Q: What does HSE06 on r2SCAN geometries give for an ordered alloy with In on 1 of 6 Ga sites in GaN (P63mc) (wurtzite structure, neutral Ga5InN6 cell of symmetry P31m, in shear on (10-10) along [-12-10], other stresses relaxed) (remark: on a coarse k-mesh that may miss the band edges)?
A: The Eg at the highest stress reached in r2SCAN (highest filled to lowest empty state, 0 if the impurity supplies carriers) is 1.92 eV.

Q: What does r²SCAN give for SiC (P63mc) (4H polytype, in compression along [0001], other stresses relaxed) (remark: on a k-mesh that may miss the band edges; past the first instability in r2SCAN)?
A: The calculated band gap at 24% compressive strain is 0.00 eV, the calculated band gap at 26% compressive strain is 0.00 eV, the calculated band gap at 28% compressive strain is 0.00 eV and the calculated band gap at 30% compressive strain is 0.00 eV.

Q: What does r²SCAN give for (110) cleavage of cadmium telluride (F-43m) (cleaved between atomic layers 2.32 Å apart, each surface terminated by both Cd and Te) (remark: on a k-mesh that may miss the band edges)?
A: The calculated band gap at a rigid opening of 1.4 Å is 0.99 eV, the calculated band gap at a rigid opening of 1.9 Å is 0.99 eV, the calculated band gap at a rigid opening of 2.6 Å is 1.02 eV and the calculated band gap at a rigid opening of 3.6 Å is 1.07 eV.

Task: estimate the r²SCAN result for zinc(II) oxide (P63mc) (hexagonal wurtzite, shear plane (10-11), shear direction [-12-10], cell otherwise free to deform) (remark: on a k-mesh that may miss the band edges).
Answer: calculated bandgap under a shear strain of 17.5% 1.12 eV, calculated bandgap under a shear strain of 21% 1.12 eV, calculated bandgap under a shear strain of 24.5% 1.12 eV, calculated bandgap under a shear strain of 26.4% 1.14 eV, calculated bandgap under a shear strain of 28% 1.17 eV and calculated bandgap under a shear strain of 28.9% 1.19 eV

Q: What does HSE06 give for an asymmetric Σ3 (110)/(114) [1-10] tilt boundary in diamond-cubic carbon (remark: from thin grains and few k-points, so it can be tenths of an eV off; the two grains' band edges are offset, which narrows the gap; may depend on the cell's size)?
A: The calculated E_gap is 2.60 eV, the highest occupied level relative to the bulk valence band maximum is 0.05 eV and the lowest empty level relative to the bottom of the bulk conduction band is -2.56 eV.

Q: What does HSE06 give for the (-201)-oriented twin boundary within monoclinic HfO2 (remark: from thin grains and few k-points, so it can be tenths of an eV off; the two grains' band edges are offset, which narrows the gap)?
A: The calculated E_gap is 5.63 eV, the highest occupied level relative to the bulk valence band maximum is 0.02 eV and the lowest empty level relative to the bottom of the bulk conduction band is -0.01 eV.

Q: What does HSE06 on r2SCAN geometries give for ordered Ga-for-Al substitution (1 per 2 Al sites) in aluminum nitride (P63mc) (wurtzite-type, uncharged AlGaN2 cell with P3m1 symmetry, Ga ordered into full (0001) monolayers, shear plane (10-10), shear direction [-12-10], stress-free in all other components) (remark: on a coarse k-mesh that may miss the band edges)?
A: The Eg at the highest stress reached in r2SCAN (highest filled to lowest empty state, 0 if the impurity supplies carriers) is 3.35 eV.

Q: What does HSE06 on r2SCAN geometries give for LN (R3c) (structure type LiNbO3, tensile axis ∥ [10-11], other σij = 0) (remark: the structure may change to another form before the highest stress; past the first instability in r2SCAN; on a coarse k-mesh that may miss the band edges)?
A: The Eg at σ_max(r2SCAN) is 5.16 eV.

Q: What does r²SCAN give for silicon (Fd-3m) (stretched equally in all directions within (111), thickness unconstrained) (remark: on a coarse k-mesh that may miss the band edges)?
A: The Eg at σ_max(r2SCAN) is 0.00 eV.

Task: estimate the r²SCAN result for ordered Al-for-Ga substitution (1 per 8 Ga sites) in gallium(III) arsenide (F-43m) (neutral Ga7AlAs8 supercell, space group F-43m, uniaxial tension along [111], all other stress components relaxed) (remark: on a coarse k-mesh that may miss the band edges).
Answer: Eg at the highest stress reached in r2SCAN (highest filled to lowest empty state, 0 if the impurity supplies carriers) 0.00 eV

Task: estimate the r²SCAN result for (110) cleavage of boron nitride (F-43m) (cleaved between atomic layers 1.28 Å apart, each surface terminated by both B and N) (remark: on a k-mesh that may miss the band edges).
Answer: calculated band gap of the widely separated, unrelaxed cleaved halves 2.78 eV

Q: What does HSE06 give for the (10-14) twin boundary in corundum Al2O3 (remark: from thin grains and few k-points, so it can be tenths of an eV off; the two grains' band edges are offset, which narrows the gap)?
A: The calculated E_gap is 7.04 eV, the highest occupied level relative to the bulk valence band maximum is 0.10 eV and the lowest empty level relative to the bottom of the bulk conduction band is -0.78 eV.

Q: What does HSE06 on r2SCAN geometries give for Ge (Fd-3m) (in tension along [210], other stresses relaxed) (remark: on a coarse k-mesh that may miss the band edges)?
A: The Eg at σ_max(r2SCAN) is 0.00 eV.

Q: What does r²SCAN give for indium(III) phosphide (F-43m) (stretched equally in all directions within (110), thickness unconstrained) (remark: on a k-mesh that may miss the band edges)?
A: The calculated band gap at 10% biaxial strain is 0.00 eV, the calculated band gap at 12% biaxial strain is 0.00 eV, the calculated band gap at 14% biaxial strain is 0.00 eV, the calculated band gap at 16% biaxial strain is 0.00 eV, the calculated band gap at 18% biaxial strain is 0.00 eV and the calculated band gap at 20% biaxial strain is 0.00 eV.

Q: What does r²SCAN give for (110) cleavage of titania (P42/mnm) (rutile-type, interlayer spacing 0.71 Å at the cleavage plane, O as the top layer of each surface) (remark: on a k-mesh that may miss the band edges)?
A: The calculated band gap at a rigid opening of 0.15 Å is 2.21 eV, the calculated band gap at a rigid opening of 0.3 Å is 2.19 eV, the calculated band gap at a rigid opening of 0.45 Å is 2.15 eV, the calculated band gap at a rigid opening of 0.6 Å is 2.11 eV, the calculated band gap at a rigid opening of 0.8 Å is 2.04 eV and the calculated band gap at a rigid opening of 1.05 Å is 1.88 eV.

Task: estimate the dielectric-dependent range-separated hybrid r2SCAN result for free-standing monolayer TiS3.
Answer: calculated VBM–CBM gap 1.51 eV